Calculated properties

The (100) surface of SrCeI4 (C2/c) (8.3 Å film) was studied in DFT (LDA), where its magnetic moment equals 0.2 μB/atom.
Within DFT (PBEsol), the (010) surface of FeAuSb4 (P21/c) (12.8 Å film) is found to have a magnetic moment of 0.1 μB/atom.
monoclinic CoIr5 (Pm) was studied in DFT (r2SCAN), where its magnetic moment equals 0.5 μB/atom.
Within hybrid DFT (HSE06), a (10-10) slab of hexagonal Ni2Fe (P-62m) (5.9 Å thin film) (remark: doubtful: the cells may be in different spin or electronic states, so their differences needn't come from the stated change) is found to have a magnetic moment of 1.6 μB/atom.
A (100) slab of tetragonal IrCs2ClBr5 (I4mm) (3.7 Å thin film) was studied in DFT (PBEsol), where its magnetic moment equals 0.1 μB/atom.
The (010) surface of Nb2VSe4 (C2/m) (8.6 Å film) was studied in DFT (LDA) (remark: not the ground state), where its magnetic moment equals 0.4 μB/atom.
Within DFT (r2SCAN), a (001) slab of orthorhombic Fe2Mn (Fmmm) (6.0 Å thin film) is found to have a magnetic moment of 2.0 μB/atom.
A (100) slab of tetragonal Pd2CeSi2 (I4/mmm) (6.2 Å thin film) was studied in DFT (PBEsol), where its magnetic moment equals 0.1 μB/atom.
monoclinic Pt2VMoSe8 (P2) was studied in vdW-DF-cx, where its magnetic moment equals 0.1 μB/atom.
A (10-10) slab of trigonal CoRh (P-3m1) (4.5 Å thin film) was studied in DFT (r2SCAN) (remark: doubtful: this method may have relaxed the cell to another structure than the given one), where its magnetic moment equals 1.6 μB/atom.
Within LDA+SOC, the (110) surface of RuFeIr4 (Pmmm) (4.4 Å film) is found to have a magnetic moment of 0.4 μB/atom.
Within DFT (LDA), orthorhombic Co3Si (Cmcm) is found to have a magnetic moment of 0.6 μB/atom.
Within DFT (PBEsol), the (100) surface of MoCo2Ni (I-4m2) (7.1 Å film) is found to have a magnetic moment of 0.4 μB/atom.
A (110) slab of tetragonal Al2AgMn (P4/mmm) (7.9 Å thin film) was studied in DFT (LDA), where its magnetic moment equals 0.7 μB/atom.
Within DFT (PBEsol), triclinic V7TiO16 (P1) is found to have a magnetic moment of 0.3 μB/atom.
A thin (10-10)-oriented layer of Cu2Pd3Mg (t_film ≈ 7 Å, surface ∥ parent {211}_cubic, outermost Cu → Ni) was studied in DFT (PBEsol), where its magnetic moment equals 0.1 μB/atom.